{"compound": "SiO₂/Si(001) interface", "system": "Si dangling bond (backed by three Si, a model of the Pb1 centre) with added F (charge 0; at the interface; nearest its centre are F at 0.8 Å, Si at 0.8 Å and Si at 2.7 Å) in a stack", "method": "PBEsol on HSE06 geometries", "remark": "atoms' shifts narrowly missed their lab check; one small model of the interface", "defect-induced ΔE_B(Si 2p) (initial state, averaged over 2 atoms 4.3 Å from the defect center) [eV]": 0.03, "initial-state O 1s binding energy shift due to the defect, for a single atom 4.4 Å from the defect centre [eV]": -0.07}
{"compound": "Hf₀.₅Zr₀.₅O₂-on-SiO₂ dielectric stack on the (001) surface of silicon", "system": "interstitial H (charge -1; 2.5 Å into the amorphous SiO2 from the SiO2/Hf0.5Zr0.5O2 interface nearest the channel's lower face; nearest its centre are H at 0.0 Å, Si at 1.5 Å and O at 2.3 Å) in a stack", "method": "PBEsol on HSE06 geometries", "remark": "atoms' shifts narrowly missed their lab check; one small model of the interface; atoms move off their sites", "initial-state Si 2p binding energy shift due to the defect, for a single atom 3.1 Å from the defect centre [eV]": 0.49, "initial-state Si 2p binding energy shift due to the defect, for a single atom 3.2 Å from the defect centre [eV]": -0.91, "initial-state O 1s binding energy shift due to the defect, for a single atom 3.2 Å from the defect centre [eV]": -0.02, "initial-state Si 2p binding energy shift due to the defect, for a single atom 3.3 Å from the defect centre [eV]": 0.10, "initial-state O 1s binding energy shift due to the defect, for a single atom 3.3 Å from the defect centre [eV]": 0.07, "initial-state O 1s binding energy shift due to the defect, for a single atom 3.4 Å from the defect centre [eV]": 0.04}
{"compound": "SiO2 on the polar faces of 4H-SiC (model 4)", "system": "regular C-C bond with added O (charge 0; 0.5 Å into the 4H-SiC from the interface at the Si face (0001) of 4H-SiC; nearest its centre are C at 0.6 Å, O at 1.2 Å and C at 1.3 Å) in a stack", "method": "PBEsol on HSE06 geometries", "remark": "atoms' shifts narrowly missed their lab check; one small model of the interface; a bond of the stack has broken; the named bond stays whole, and another breaks", "defect-induced ΔE_B(Si 2p) (initial state, averaged over 2 atoms 3.5 Å from the defect center) [eV]": -0.03, "initial-state O 1s binding energy shift due to the defect, for a single atom 3.7 Å from the defect centre [eV]": 0.06, "initial-state O 1s binding energy shift due to the defect, for a single atom 3.8 Å from the defect centre [eV]": -0.12}
{"compound": "Si3N4 on the polar faces of Al0.25Ga0.75N", "system": "Si dangling bond (backed by three N) (charge -1; 5.2 Å into the amorphous Si3N4 from the interface at the N face (000-1) of Al0.25Ga0.75N; nearest its centre are Si at 0.0 Å, N at 1.8 Å and N at 1.8 Å) in a stack", "method": "PBEsol on HSE06 geometries", "remark": "atoms' shifts narrowly missed their lab check; one small model of the interface", "initial-state Si 2p binding energy shift due to the defect, for a single atom 3.5 Å from the defect centre [eV]": -0.43, "initial-state N 1s binding energy shift due to the defect, for a single atom 3.6 Å from the defect centre [eV]": -0.40}
{"compound": "m-HfO₂(001) on a-SiO₂", "system": "O vacancy with added N (charge -1; 0.3 Å into the monoclinic HfO2 from the interface; nearest its centre are N at 0.0 Å, Si at 1.7 Å and Hf at 2.1 Å) in a stack", "method": "PBEsol on HSE06 geometries", "remark": "atoms' shifts narrowly missed their lab check; one small model of the interface", "initial-state Si 2p binding energy shift due to the defect, for a single atom 1.7 Å from the defect centre [eV]": -0.94, "defect-induced Hf 4f BE shift without final-state effects (one atom 2.1 Å from the defect center, lower signed value of the 2 site types there) [eV]": -0.73, "defect-induced initial-state Hf 4f binding-energy shift for one atom 2.1 Å from the defect center (higher-valued of 2 site types at that distance) [eV]": -0.61, "initial-state O 1s binding energy shift due to the defect, for a single atom 2.6 Å from the defect centre [eV]": -0.69, "initial-state O 1s binding energy shift due to the defect, for a single atom 2.7 Å from the defect centre [eV]": -0.49, "initial-state O 1s binding energy shift due to the defect, for a single atom 2.8 Å from the defect centre [eV]": -0.33}
{"compound": "amorphous ZrO₂/amorphous SiO₂ heterostructure", "system": "interstitial H (charge -1; 2.5 Å into the amorphous SiO2 from the interface; nearest its centre are H at 0.0 Å, Si at 1.4 Å and O at 2.3 Å) in a stack", "method": "PBEsol on HSE06 geometries", "remark": "atoms' shifts narrowly missed their lab check; one small model of the interface", "initial-state Si 2p binding energy shift due to the defect, for a single atom 1.4 Å from the defect centre [eV]": -0.90, "initial-state O 1s binding energy shift due to the defect, for a single atom 2.3 Å from the defect centre [eV]": -0.25, "defect-induced ΔE_B(O 1s) (initial state, one atom 2.4 Å from the defect center, 3rd highest of 3 distinct values there) [eV]": -0.99, "defect-induced ΔE_B(O 1s) (initial state, one atom 2.4 Å from the defect center, 2nd highest of 3 distinct values there) [eV]": -0.12, "initial-state O 1s binding-energy shift caused by the defect (mean over 2 atoms 2.4 Å from the defect's centre, the highest in value of 3 sorts there) [eV]": -0.01, "initial-state Si 2p binding energy shift due to the defect, for a single atom 2.6 Å from the defect centre [eV]": -0.11}
{"compound": "HfO₂/Si(001) interface", "system": "Si dangling bond (backed by two Si and one O) with added OH (charge 0; 0.4 Å into the amorphous HfO2 from the interface; nearest its centre are O at 0.5 Å, H at 1.0 Å and Si at 1.3 Å) in a stack", "method": "PBEsol on HSE06 geometries", "remark": "atoms' shifts narrowly missed their lab check; one small model of the interface", "initial-state Si 2p binding energy shift due to the defect, for a single atom 1.3 Å from the defect centre [eV]": 0.28, "initial-state O 1s binding energy shift due to the defect, for a single atom 2.4 Å from the defect centre [eV]": -0.04, "initial-state O 1s binding energy shift due to the defect, for a single atom 2.7 Å from the defect centre [eV]": 0.19, "initial-state Si 2p binding energy shift due to the defect, for a single atom 2.8 Å from the defect centre [eV]": -0.14, "initial-state O 1s binding energy shift due to the defect, for a single atom 2.9 Å from the defect centre [eV]": 0.05, "initial-state Si 2p binding energy shift due to the defect, for a single atom 3.2 Å from the defect centre [eV]": -0.02}
{"compound": "HfO2/SiO2 on Si0.75Ge0.25(001) strained to Si", "system": "Si vacancy with added 4 H (charge 0; 3.0 Å into the Si0.75Ge0.25 from the Si0.75Ge0.25/SiO2 interface at the channel's upper face; nearest its centre are H at 1.1 Å, H at 1.1 Å and H at 1.2 Å) in a stack", "method": "PBEsol on HSE06 geometries", "remark": "atoms' shifts narrowly missed their lab check; one small model of the interface; the alloy is an ordered stand-in", "defect-induced initial-state Si 2p binding-energy shift averaged over 2 atoms 2.6 Å from the defect center (lower-valued of 2 site types at that distance) [eV]": -0.33, "defect-induced initial-state Si 2p binding-energy shift for one atom 2.6 Å from the defect center (higher-valued of 2 site types at that distance) [eV]": -0.26, "initial-state Si 2p binding energy shift due to the defect, for a single atom 2.7 Å from the defect centre [eV]": -0.37, "initial-state Ge 2p binding energy shift due to the defect, for a single atom 3.7 Å from the defect centre [eV]": 0.02, "initial-state Si 2p binding energy shift due to the defect, for a single atom 3.8 Å from the defect centre [eV]": -0.03, "initial-state Ge 2p binding energy shift due to the defect, for a single atom 3.9 Å from the defect centre [eV]": -0.01}